Calculated properties

formula & symmetry & system & method & theoretical widest gap in the density of states around E$_{F}$ [eV] & theoretical gap between the highest occupied and lowest unoccupied levels [eV] \\
\hline
Al$_{5}$AsSb$_{4}$ & Imm2 & neutral O interstitial, 50-atom supercell & PBEsol & 0.719 & 0.000 \\